DFT results

According to r2SCAN meta-GGA, Nb6FeAl (space group #200) has a mean spins by Hirshfeld partitioning (Fe) of 2.32 μB.

According to r2SCAN meta-GGA, Zr6FeZn (space group C2/m) has a mean spins by Hirshfeld partitioning (Fe) of 1.19 μB.

According to r2SCAN meta-GGA, Hf3Fe2Ru (space group #123) has a mean spins by Hirshfeld partitioning (Fe) of 1.05 μB.

According to r2SCAN meta-GGA, Sc2Co2Si (space group #15) has a mean spins by Hirshfeld partitioning (Co) of 0.70 μB.

According to r2SCAN meta-GGA, Sc2FeZn (space group #123) has a mean spins by Hirshfeld partitioning (Fe) of 2.24 μB.

At the r2SCAN meta-GGA level, CrRh5Cu2 (space group #139) shows a mean spins by Hirshfeld partitioning (Cr) of 2.52 μB.

According to r2SCAN meta-GGA, ZrWCr (space group #74) (remark: The state that began with all its spins parallel has lost its moments, and lies 49 meV per spin above this order in r2SCAN, which is far less than parallel spins do in the model. So its spins don't follow the model, and none of these values can be relied on) has a mean spins by Hirshfeld partitioning (Cr) of 1.82 μB.

According to r2SCAN meta-GGA, Sc2ZrCo2 (space group #127) has a mean spins by Hirshfeld partitioning (Co) of 0.89 μB.

At the r2SCAN meta-GGA level, Sc4CoIr2Zn (space group #166) shows a mean spins by Hirshfeld partitioning (Co) of 1.35 μB.

According to r2SCAN meta-GGA, La12Co6Sn (space group #204) has a mean spins by Hirshfeld partitioning (Co) of 0.79 μB.

At the r2SCAN meta-GGA level, Y2CoZn (space group #11) shows a mean spins by Hirshfeld partitioning (Co) of 1.19 μB.

According to r2SCAN meta-GGA, Sc6FeSn2 (space group P-62m) has a mean spins by Hirshfeld partitioning (Fe) of 2.37 μB.

At the r2SCAN meta-GGA level, Y12Co6Si (space group #204) shows a mean spins by Hirshfeld partitioning (Co) of 0.81 μB.

According to r2SCAN meta-GGA, La12Co6Cu (space group #204) has a mean spins by Hirshfeld partitioning (Co) of 0.79 μB.

According to r2SCAN meta-GGA, Hf3FeRu2 (space group #123) has a mean spins by Hirshfeld partitioning (Fe) of 1.04 μB.

According to r2SCAN meta-GGA, Sc12Co6Ru (space group #204) has a mean spins by Hirshfeld partitioning (Co) of 0.77 μB.